* gaseous OsO3⁻, doublet, anion of: osmium trioxide: ωB97X-D3(BJ) Os Hirshfeld charge 0.29 e, minimum Hirshfeld charge on a single O atom -0.45 e, most positive stockholder (Hirshfeld) charge of any O atom -0.42 e, Hirshfeld spin on Os 0.55, lowest integrated spin density on a single O atom (Hirshfeld partitioning) 0.05, highest oxygen atomic spin population (Hirshfeld) 0.36